First-principles data

crystal & space group & system & theory & remark & γ$_{surf}$ [J m-2] \\
\hline
LaPt$_3$Al$_2$ & #63 & (110) facet, thickness t = 19.0 Å & r2SCAN meta-GGA & - & 1.57 \\
HfPd$_2$P$_2$ & #164 & (11$\bar{2}$0) facet, thickness t = 5.8 Å & DFT-LDA & doubtful: it includes the strain energy of another functional's geometry & 1.55 \\
L21 MnCo$_2$Al & - & (110) facet, thickness t = 4.0 Å & HSE06 hybrid DFT & doubtful: it includes the strain energy of another functional's geometry & 1.98 \\
CaIrO$_4$ & #14 & (010) facet, thickness t = 7.7 Å & GGA-PBEsol & doubtful & 0.77 \\
PtPdSi2 & P21/m & (010) surface, 3.6 Å film & r2SCAN+rVV10 & doubtful: it includes the strain energy of another functional's geometry & 1.50 \\
SrPb$_2$F$_6$ & #71 & (001) facet, thickness t = 18.6 Å & DFT-LDA & doubtful: it includes the strain energy of another functional's geometry & 0.40 \\
Pd$_2$AgGa & #123 & (110) facet, thickness t = 8.2 Å & HSE12s & doubtful: it includes the strain energy of another functional's geometry & 1.05 \\
KPdH & #63 & (100) facet, thickness t = 13.6 Å & GGA-PBEsol & - & 0.34 \\
Ge$_3$Se$_2$Te & #11 & (010) facet, thickness t = 10.1 Å & GGA-PBEsol & - & 0.36 \\
TiTa2Mo3 & P4/mmm & (110) surface, 6.7 Å film & GGA-PBEsol & - & 2.80 \\
Ba$_2$Mg$_2$Ga & #15 & (010) facet, thickness t = 11.1 Å & HSE06 hybrid DFT & doubtful: it includes the strain energy of another functional's geometry & 0.58 \\
WTaAs$_3$ & #12 & (100) facet, thickness t = 11.0 Å & PET-MAD-S 1.6 (machine-learned potential) & - & 0.75 \\
MgIrGe & #129 & (001) facet, thickness t = 12.3 Å & SCAN+rVV10 & doubtful: it includes the strain energy of another functional's geometry & 1.02 \\
BaMgPF & #129 & (101) facet, thickness t = 7.8 Å & vdW-DF-C09 & doubtful: it includes the strain energy of another functional's geometry & 1.00 \\
Co$_2$BiO$_6$ & #162 & (11$\bar{2}$0) facet, thickness t = 9.7 Å & DFT-LDA & doubtful: it includes the strain energy of another functional's geometry & 1.60 \\
Mg4ScZn5 & P4/mmm & (110) surface, 6.9 Å film & HSE06 hybrid DFT & doubtful: it includes the strain energy of another functional's geometry & 0.87 \\
Y3Cu2 & Cmmm & (100) surface, 8.9 Å film & optB88-vdW & doubtful: it includes the strain energy of another functional's geometry & 1.38 \\
FeCuO3 & R-3 & (0001) surface, 4.5 Å film & LDA+U & not the ground state; doubtful: it includes the strain energy of another functional's geometry & 1.15 \\
Si5CGe4 & Cm & (010) surface, 5.6 Å film & GGA-PBEsol & - & 1.17 \\
Pt2Ag3 & P42/m & (110) surface, 8.9 Å film & r2SCAN+SOC & doubtful: it includes the strain energy of another functional's geometry & 1.63 \\
LuAu$_4$ & #87 & (100) facet, thickness t = 9.9 Å & DFT-LDA & doubtful: it includes the strain energy of another functional's geometry & 1.72 \\
TiNbO$_4$ & #51 & (100) facet, thickness t = 5.8 Å & GGA-PBEsol & - & 0.23 \\
Ra$_2$Sn & #225 & (111) facet, thickness t = 4.9 Å & r2SCAN+SOC & - & 0.30 \\
Ta$_4$W$_4$Mo$_3$ & #12 & (110) facet, thickness t = 8.9 Å & EAM (force field) & - & 2.50 \\
Mg$_3$Ru$_2$PtSn$_3$ & #189 & (10$\bar{1}$0) facet, thickness t = 6.5 Å & SevenNet-0 (machine-learned potential) & - & 0.94 \\
ZrInSn & Cmcm & (001) surface, 4.2 Å film & r2SCAN meta-GGA & - & 1.05 \\
Cs$_2$CdGeTe$_4$ & #121 & (100) facet, thickness t = 18.0 Å & TM & doubtful: it includes the strain energy of another functional's geometry & 0.23 \\
Sr$_3$Mg$_2$Au$_3$Sn & #38 & (010) facet, thickness t = 13.5 Å & r2SCAN meta-GGA & - & 0.82 \\
RaBe$_2$P$_2$ & #139 & (100) facet, thickness t = 7.5 Å & HISS & doubtful: it includes the strain energy of another functional's geometry & 0.76 \\
NiSn & #191 & (10$\bar{1}$1) facet, thickness t = 8.3 Å & r2SCAN+rVV10 & - & 1.46 \\
Cd2HgSeTe2 & Cmc21 & (010) surface, 7.8 Å film & PBEsol+D3 & doubtful: it includes the strain energy of another functional's geometry & 0.35 \\
ZrRhAs & #189 & (10$\bar{1}$0) facet, thickness t = 17.2 Å & HSEsol & doubtful: it includes the strain energy of another functional's geometry & 2.30 \\